Task: estimate the DFT-LDA result for the (100) surface of Ag7Cu (Cmmm) (11.7 Å film).
Answer: DOS within ~0.2 eV of EF 0.268 states/eV per atom